Simulation summary

Q: What does DFT (r2SCAN) give for rhombohedral KZn2(BO3)Cl2 (space group R32, No. 155)?
A: The maximum longitudinal piezoelectric stress coefficient is 0.13 C m⁻², the effective d_33 along the optimum direction is 2.5 pC/N, the maximum shear piezoelectric coefficient d is 6.6 pC/N, the absolute value of the hydrostatic piezoelectric charge coefficient is 0.0 pC/N, the maximum longitudinal piezoelectric voltage coefficient is 60.7 mV m/N and the highest electromechanical coupling constant K² (thickness mode) is 0.4 %.

Task: estimate the DFT (r2SCAN) result for PbTi3O7 (space group P21/m).
Answer: highest phonon frequency ω_max 926 cm-1, highest Γ-point LO phonon wavenumber 906 cm-1, DOS-weighted average phonon frequency ω_av 355 cm-1, T_D derived from the average phonon frequency 681 K, widest gap in the phonon density of states 0 cm-1 and zero-point energy correction 66.1 meV/atom